First-principles data

TiV2Ru (space group F-43m) by PET-MAD-S 1.6 (machine-learned potential) => energy of formation -0.32 eV/atom
SrSi4O9 (space group P-6c2) by r2SCAN+D3(BJ)-ATM (remark: doubtful: it includes the strain energy of another functional's geometry) => energy of formation -3.11 eV/atom
SrAgPdGe2 (space group I-4m2) by PET-MAD-S 1.6 (machine-learned potential) => energy of formation -0.53 eV/atom
Sc2ZrGaO (space group P4/mmm) by r2SCAN+D3(BJ)-ATM => energy of formation -1.56 eV/atom
HfZrTiTe3S3 (space group P1) by PET-OMat-S (machine-learned potential) (remark: doubtful: it includes the strain energy of another functional's geometry) => energy of formation -1.13 eV/atom
MgLa2FeSe6 (space group R-3) by HSE06 (remark: doubtful) => energy of formation -1.32 eV/atom
HfZr2In9 (space group Fmmm) by PET-OMat-S (machine-learned potential) => energy of formation -0.17 eV/atom
Ti3Pt5 (space group P4/mmm) by HSE06 => energy of formation -1.07 eV/atom
Co4PtAl5 (space group P4/mmm) by MACE-MPA-0 (machine-learned potential) => energy of formation -0.67 eV/atom
Li2AlBSe4 (space group I-4) by PBEsol => energy of formation -0.79 eV/atom
SrAgBi (space group P-6m2) by PBEsol => energy of formation -0.56 eV/atom
Cd3Hg2S3Se2 (space group R3m) by PET-OMat-S (machine-learned potential) => energy of formation -0.44 eV/atom
CsNaTa2O6 (space group Fm-3m) by r²SCAN => energy of formation -2.74 eV/atom
WNbC2 (space group Pmm2) by MACE-MPA-0 (machine-learned potential) => energy of formation -0.17 eV/atom
NbNi6Ge (space group P-6m2) by vdW-DF-cx (remark: doubtful: it includes the strain energy of another functional's geometry) => energy of formation -0.22 eV/atom
HgGa4Sb4Te (space group R3m) by PET-OMat-S (machine-learned potential) => energy of formation -0.14 eV/atom